formula, symmetry, functional, volume per atom [Å³ per atom]
Sc-Co-Ga compound ScCo₄Ga₃, P4/mmm, r2SCAN, 12.5